Within r2SCAN meta-GGA, Sm<sub>4</sub>O<sub>4</sub>Se<sub>3</sub> (Amm2, no. 38) is found to have a n(Sm 5d) per atom summed over filled states of 1.4, a samarium 5d band centre (filled states only, valence band top at zero) of -3.51 eV, a n(O 2p) per atom summed over filled states of 4.9, an oxygen 2p band centre (filled states only, valence band top at zero) of -3.29 eV, a n(Se 4p) per atom summed over filled states of 4.5 and a selenium 4p band centre (filled states only, valence band top at zero) of -2.34 eV.

antimony(III,V) oxide (Pnna, no. 52) was studied in r2SCAN meta-GGA, where its heat of formation equals -1.49 eV per atom. As measured, Sb2O4 (cervantite, Pna21) has a formation enthalpy of -907.5 kJ/mol (298.15 K).

Mg<sub>6</sub>Ir<sub>2</sub>Cu (P-3m1, no. 164) was studied in r2SCAN meta-GGA, where its unscreened plasma energy of the conduction electrons equals 4.77 eV, its minimum unscreened plasma energy over polarizations equals 4.31 eV, its lowest plasmon energy equals 13.88 eV, its −Re(ε)/Im(ε) at a wavelength of 633 nm equals 0.25, its solar-weighted absorptance of an optically thick sample equals 36 % and its fraction of daylight transmitted by a 10-nm-thick film equals 29 %.

Within r2SCAN+rVV10, zirconium trisulphide (Cmcm, no. 63) (remark: elastically unstable) is found to have a ρ of 3.65 g/cm3. Experiment gives ZrS3 (monoclinic, P21/m) a density of 3.66 g/cm³ (298 K).

Within HSE06 hybrid DFT, Ca<sub>2</sub>NiRhO<sub>6</sub> (P2<sub>1</sub>/c, no. 14) is found to have a max. abs. magnetic moment per Ni atom (within atomic spheres) of 1.63 μ_B, a max. abs. magnetic moment per Rh atom (within atomic spheres) of 1.28 μ_B and a max. abs. magnetic moment per O atom (within atomic spheres) of 0.23 μ_B.

Within r2SCAN+U shifted to the HSE06 gap, VP<sub>2</sub>O<sub>6</sub> (C2/c, no. 15) is found to have a refractive index (589 nm, 12° from c) of 1.67, a principal refractive index at 589 nm (29° from a) of 1.70 and a RI at 589 nm (along b) of 1.71.

Ca<sub>2</sub>ErRuO<sub>6</sub> (P2<sub>1</sub>/c, no. 14) was studied in r2SCAN meta-GGA, where its net magnetic moment excluding 4f moments equals 0.00 μB per formula unit.

La<sub>4</sub>Bi<sub>2</sub>PTe (P2/m, no. 10) was studied in r2SCAN+rVV10, where its free-carrier plasma frequency equals 3.00 eV, its root-mean-square Fermi velocity equals 6.15 ×10⁵ m/s, its figure of merit ρ<sub>0λ</sub> equals 33.8 ×10⁻¹⁶ Ω m², its minimum plasma frequency equals 2.90 eV, its maximum plasma frequency equals 3.07 eV and its ρλ product along the best axis equals 32.2 ×10⁻¹⁶ Ω m².

Within r2SCAN meta-GGA, Hf<sub>12</sub>TiAl<sub>3</sub> (P4/mmm, no. 123) is found to have a density of electronic states at ε<sub>F</sub> of 0.94 per eV per atom.

Within r2SCAN meta-GGA, Y4Pt9Al24 (P-1) is found to have a ρλ figure of merit along the worst transport axis of 68.7 ×10⁻¹⁶ Ω m².

Within r2SCAN meta-GGA, FrV2SbO8 (P-3) is found to have a computed VBM–CBM gap of 3.29 eV.

Within r2SCAN+rVV10, Sc<sub>3</sub>Te<sub>2</sub>Se<sub>2</sub> (C2/m, no. 12) is found to have an average volume of scandium atoms by Bader partitioning of 11.4 Å^3, an average volume of tellurium atoms by Bader partitioning of 39.8 Å^3 and an average volume of selenium atoms by Bader partitioning of 32.6 Å^3.

Ge<sub>3</sub>F<sub>8</sub> (P2<sub>1</sub>/c, no. 14) was studied in r2SCAN+rVV10, where its in-plane conduction-band effective mass equals 0.78 m_0, its electron DOS mass m<sub>de</sub> equals 2.3 m_0, its effective density of states at the conduction band edge at 300 K equals 8.7e+19 cm^-3, its spacing of the two lowest CBs equals 0.28 eV, its hole effective mass m<sub>p</sub>* equals 3.1 m_0 and its hole effective mass parallel to the layers equals 2.5 m_0.

Zr3CoGa5 (P-62m) was studied in r2SCAN meta-GGA, where its spectral reflectance R(λ) at 450 nm equals 48 %, its spectral reflectance R(λ) at 550 nm equals 53 %, its spectral reflectance R(λ) at 633 nm equals 57 % and its spectral reflectance R(λ) at 650 nm equals 57 %.

Within r2SCAN+rVV10, AgIn3Sn2Se8 (R3m) is found to have a spectral width of the hyperbolic regime of 0.00 eV and a mean imaginary dielectric constant ε₂ due to interband transitions at wavelengths of 800 to 2500 nm of 3.5.

V4O5(PO4)2 (P1) was studied in r2SCAN+U, where its closest P–O contact distance equals 1.51 Å and its closest V–O contact distance equals 1.63 Å.